tetragonal InPd5Y2Zn2 (P4/mbm, tetragonal) by r2SCAN meta-GGA → mean net atomic charge of Y from Bader analysis 1.76 e, mean net atomic charge of Pd from Bader analysis -0.81 e, mean net atomic charge of Zn from Bader analysis 0.06 e, mean net atomic charge of In from Bader analysis 0.40 e